Calculated properties

Li3PO4 (space group P-3m1) | rVV10 | ΔE_f: -2.51 eV per atom; vs observed: Li3PO4 (phase not stated): formation enthalpy -2095.8 kJ/mol (298.15 K)
cubic V2Pd (space group Fd-3m, No. 227) | GGA-PBEsol | DOS near E_F (about ±0.2 eV): 1.095 states/eV per atom | G_VRH: 74.13 GPa | Young's modulus (Voigt–Reuss–Hill average): 197.5 GPa | intraband plasma frequency ω_p (isotropic average): 4.216 eV | direction-averaged ρλ: 8.216 10⁻¹⁶ Ω m² | structural energy difference relative to the P4/nmm form: 99.13 meV atom⁻¹
tetragonal SnPb5C2 (space group I-4, No. 82) | SOGGA (remark: doubtful: it includes the strain energy of another functional's geometry) | ΔE_f: 1.00 eV per atom
BaAl2O4 (space group Ama2), -1% biaxial strain in the (001) plane | r²SCAN | unit-cell parameter a: 8.720 Å | lattice parameter b: 9.033 Å | unit-cell parameter c: 5.215 Å | mass density: 4.128 g/cm^3 | nearest-neighbor distance averaged over all atoms: 1.885 Å | smallest first-neighbour distance of oxygen: 1.741 Å; vs observed: unstrained BaAl2O4 (P63): density 3.99 g/cm³
Mg3ZnSi2O8 (space group P-3m1) | GGA-PBEsol | G_VRH: 50.64 GPa | Young's modulus (Voigt–Reuss–Hill average): 134.0 GPa | C11: 167.1 GPa | C12: 106.8 GPa | C13: 68.46 GPa
tetragonal Sr2PtH4 (space group I4/mmm, No. 139) | vdW-DF3-opt1 | C13: 27.91 GPa | C33: 90.31 GPa | C44: 21.37 GPa | isotropic Poisson ratio (VRH): 0.267 | aggregate compressional wave velocity V_P: 3.664 km s⁻¹ | aggregate shear-wave velocity V_S: 2.065 km s⁻¹
SrMnGe (space group P4/nmm), -1% uniaxial strain along [001] | AM05 | net magnetic moment μ: 0.73 μ_B/atom
trigonal TiMo3Si2C6 (space group P3m1, No. 156), under uniaxial strain of +0.75% in the [0001] direction | r2SCAN-L | DOS near E_F (about ±0.4 eV): 0.444 states/eV per atom | strain energy: 0.672 meV atom⁻¹ | uniaxial stress (tension positive): 2.304 GPa
Co4HfV3 (space group Im-3m) | GGA-PBEsol | atomic volume: 12.6 Å³/atom
Pd4Zn2CdSn (space group P4/mmm) | GGA-PBEsol | DOS near E_F (about ±0.2 eV): 0.385 states/eV per atom
Sr3Li2Mg2P4 (space group P-3m1) | OFR2 | ΔE_f: -1.06 eV per atom
luzonite-type In0.25Ga0.75As | evGW@r2SCAN | calculated band gap: 1.06 eV; vs observed: In0.25Ga0.75As (alloy, F-43m): band gap 1.18 eV (film, strained on GaAs, optical measurement)
chalcopyrite-type zinc tin antimonide, biaxial ε_∥ = -0.75%, (110) plane | r²SCAN | unit-cell parameter a: 6.303 Å | unit-cell parameter c: 12.57 Å | mass density: 5.687 g/cm^3 | nearest-neighbor distance averaged over all atoms: 2.678 Å | smallest first-neighbour distance of tin: 2.821 Å | longest center-to-vertex distance in the Sn coordination polyhedron: 2.829 Å; vs observed: unstrained ZnSnSb2 (chalcopyrite, I-42d): a = 6.273, c = 12.546 Å (298 K), density 5.752 g/cm³ (X-ray)
tetragonal ordered Mg0.75Hg0.25O (space group P4/nmm, No. 129) | r²SCAN | mass density: 6.331 g/cm^3 | nearest-neighbor distance averaged over all atoms: 2.085 Å | unit-cell parameter a: 3.133 Å | unit-cell parameter c: 18.04 Å | ⟨d_NN⟩ (Hg site, 6-fold coordination): 2.307 Å
tetragonal Sc3Pd2Ni (space group P4/mmm, No. 123) | HSE03 (remark: without LO-TO splitting) | ω_max(Γ): 258 cm⁻¹
rhombohedral Ba4N2FBr (space group R-3m, No. 166) | PET-MAD-S 1.6 (machine-learned potential) | lowest optical phonon frequency at Γ (imaginary shown as negative): 30.41 cm⁻¹